DFT results

Compound  Space group  Case  Functional  Remark  Result
Co  P6_3/mmc  (0001) cleavage through a layer of interstitial He, 4.78 He atoms/nm² (1 per 4 primitive surface cells), charge-neutral supercell, cleaved between atomic layers 1.98 Å apart  GGA-PBEsol  -  max. atomic magnetic moment (rigid opening displacement δ = 0.25 Å) 1.76 Bohr magnetons; max. atomic magnetic moment (rigid opening displacement δ = 0.45 Å) 1.80 Bohr magnetons; max. atomic magnetic moment (rigid opening displacement δ = 0.52 Å) 1.81 Bohr magnetons; max. atomic magnetic moment (rigid opening displacement δ = 0.65 Å) 1.82 Bohr magnetons; max. atomic magnetic moment (rigid opening displacement δ = 0.9 Å) 1.84 Bohr magnetons; max. atomic magnetic moment (rigid opening displacement δ = 1.4 Å) 1.84 Bohr magnetons
OsAl  Pm-3m  substrate-free layer, 0.45 nm thick, parallel to the (100) plane, 3 atomic layers, symmetric Al termination  PBEsol on rescaled r2SCAN geometries  the relaxation wasn't fully converged  maximum atomic magnetic moment 0.14 Bohr magnetons; lowest signed atom-resolved magnetic moment (positive along the largest moment) 0.03 Bohr magnetons; net total of the atom-resolved magnetic moments (3-atom cell) 0.20 Bohr magnetons